First-principles data

Formula, Symmetry, Theory, Root-mean-square displacement of Ag along one axis at 298 K by r2SCAN [Å]
tetragonal Ag₂MgSiSe₄, I4̄2m, "r²SCAN+rVV10, harmonic", 0.208